Computed values

Cr migration by the interstitial mechanism in Nb [Im-3m] was studied in RPBE on r2SCAN geometries (remark: the same calculation in r2SCAN missed its lab check), where its highest transition-state energy, with the substitutional dopant as the zero of energy equals 2.62 eV.
Within RPBE on r2SCAN geometries, Zn interstitial migration in wolfram (W) [Pm-3n] (remark: the same calculation in r2SCAN missed its lab check) is found to have a highest transition-state energy, with the substitutional dopant as the zero of energy of 5.83 eV.
Within optB86b-vdW on r2SCAN geometries, Ir interstitial migration in hafnium metal (Hf) [P63/mmc] (remark: the same calculation in r2SCAN missed its lab check; a lower path may be missing) is found to have a highest transition-state energy, with the substitutional dopant as the zero of energy of 2.04 eV.